First-principles data

| Compound | Space group | Theory | Electron mobility at 300 K (mean over directions) [cm²/(V s)] | Electron mobility at 300 K (in the basal plane) [cm²/(V s)] | Electron mobility at 300 K (along c) [cm²/(V s)] | Electron mobility at 300 K (along the stress) [cm²/(V s)] | Electron mobility at 300 K (across the stress, on average) [cm²/(V s)] | Hole mobility at 300 K (mean over directions) [cm²/(V s)] |
|---|---|---|---|---|---|---|---|---|
| magnesium germanium phosphide (MgGeP₂) | P4̄m2 | PBEsol on HSE06 bands + SOC | 958.3 | 975.0 | 924.9 | 975.0 | 949.9 | 66.32 |